Calculated properties

elementary step Ir(acac)(CO)₂* → Ir(CH₃C(O)CC(CH₃)O)(CO)₂* + H* on B-precovered Ir(211) (2.2 B/nm²), 1.82 nm² cell, acac: acetylacetonate / r2SCAN+rVV10//rev-vdW-DF2 (remark: the same calculation in rev-vdW-DF2 missed its lab check on clean surfaces' barriers) / activation barrier relative to the adsorbed reactant: 0.88 eV / TS energy vs. gas-phase reactant: -3.13 eV
the reaction Ru(cymene)(tmm)* → Ru(tmm)* + cymene* on Ru(0001) precovered with 3.8 NH per nm², 1.59 nm² cell, cymene: p-cymene, tmm: trimethylenemethane / r2SCAN+rVV10//rev-vdW-DF2 (remark: the same calculation in rev-vdW-DF2 missed its lab check on clean surfaces' barriers; the path may rise further; only an estimate, as no saddle converged) / activation barrier relative to the adsorbed reactant: 1.20 eV
elementary step NH₃* → NH₂* + H* on Cl-covered Mo(321) with 7.2 preadsorbed Cl atoms per nm², 1.11 nm² surface supercell / r2SCAN+rVV10//rev-vdW-DF2 (remark: the same calculation in rev-vdW-DF2 missed its lab check on clean surfaces' barriers) / activation barrier relative to the adsorbed reactant: 1.03 eV / reverse activation barrier from the separately adsorbed products: 1.86 eV / coverage-induced shift of the transition-state energy from its clean-surface value, both relative to the gas phase: 0.40 eV
Rh(CH₂CHCHCH)* → Rh* + CH₂CHCHCH* on the Rh(100) surface / rev-vdW-DF2 (remark: this method missed its lab check) / activation barrier relative to the adsorbed reactant: 0.30 eV